Simulation summary

crystal  space group  case  method  remark  result  experiment
trigonal ordered Sc₀.₅In₀.₂₅Ga₀.₂₅N  P3m1  [0001] axis strained uniaxially by -0.8%  r2SCAN meta-GGA  -  calculated E_gap 1.76 eV  -
SrPdP  P-6m2  -  GGA-PBEsol  -  average volume per atom 21.4 Å^3/atom  -
rhombohedral magnesium yttrium oxide (Mg₃Y₂O₆)  R3m  -  r2SCAN meta-GGA  -  density 3.830 g/cm3; average nearest-neighbor distance 2.021 angstrom; unit cell dimension a 3.547 angstrom; lattice parameter c 41.39 angstrom; d_avg (Y site to first-shell neighbours) 2.229 angstrom  -
CrVO4-type GaPO₄  Cmcm  -  RPA@r²SCAN  -  E_form -2.28 eV atom⁻¹  GaPO4 (trigonal, P3121): formation enthalpy -1413 kJ/mol
trigonal indium bismuth selenide (In₂Bi₂Se₅)  P-3m1  biaxial ε_∥ = -1.5%, (0001) plane  r²SCAN+D3(BJ)  -  unit cell dimension a 4.101 angstrom; lattice parameter c 16.57 angstrom; density 7.175 g/cm3; average nearest-neighbor distance 2.866 angstrom; shortest center-to-vertex distance in the Bi coordination polyhedron 2.836 angstrom; maximum first-shell bond length around bismuth 3.100 angstrom  -
orthorhombic cesium magnesium silver sulfide (CsMgAgS₂)  Cmme  biaxial ε_∥ = -1.5%, (010) plane  r2SCAN meta-GGA  -  calculated direct gap E_g,dir 2.702 eV  -
cubic lithium thallium aluminum chloride (LiTl₂AlCl₆)  Fm-3m  -  r2SCAN meta-GGA  -  effective mass of electrons 0.42 m0  -
tetragonal Ga₂SSe₂  I4₁md  -  PBEsol+D3  doubtful: it includes the strain energy of another functional's geometry  E_form -0.56 eV atom⁻¹  -
orthorhombic TiMoGe₂Si₂  Amm2  [001] axis strained uniaxially by +2%  CHGNet 0.3.0 (machine-learned potential)  -  E(ε) − E(0) 1.750 meV per atom; uniaxial normal stress (compression negative) 1.287 GPa  -
monoclinic ordered CuIn₀.₅Ga₀.₅O₂  P2/m  -  GGA-PBEsol  -  effective mass of electrons 0.48 m0  -
orthorhombic TiPtNi₂ intermetallic  Cmcm  -  DFT-LDA  -  near-Fermi-level density of states (DOS, window half-width ≈ 0.2 eV) 0.292 states/eV per atom  -
TlLaSTe  R3m  -  PET-MAD-S 1.6 (machine-learned potential)  -  average volume per atom 33.9 Å^3/atom  -
tetragonal HfSi₃C₄  P-4m2  fixed TiSi₃C₄ cell  r2SCAN meta-GGA  doubtful  static dielectric constant κ 12.6  -
Sc2AuIn  P4/mmm  -  PET-OMat-S (machine-learned potential)  -  E_form -0.63 eV atom⁻¹  -
tetragonal Sr₂Fe₂OSe₂F₂  I4/mmm  -  r2SCAN meta-GGA  -  net magnetic moment μ 0.89 μB/atom  -
h-BN  -  sheared by +3.6% between the [11-20] and [0001] axes  SCAN  -  calculated E_gap 4.68 eV  unstrained BN (hexagonal, P63/mmc): band gap 6.4 eV (approximate)